Calculated properties

HSE06 hybrid DFT gives a sheet of WSSe a calculated band gap Eg of 2.24 eV.
PBE+U gives Ba4CoNbO8 [Cmmm] a total magnetic moment per atom of 0.00 μB/atom.
WC predicts that Ga₃AlN₄ [P3m1] (+0.8% strain applied along the [0001] axis) has a calculated band gap Eg of 2.25 eV. As measured, Al0.25Ga0.75N (alloy) has an optical gap of 4.2 eV (film, nanostructure, 10 K, approximate absorption edge, waveguide layer in GaN quantum dot heterostructure, photoluminescence excitation).
r2SCAN meta-GGA predicts that beta-disilver telluride [P2₁/c] (+0.75% biaxial strain parallel to (001)) has a first-shell Te bond distance (max.) of 3.208 Å and an out-of-plane strain ε⊥ for the (001) orientation of -0.787 %.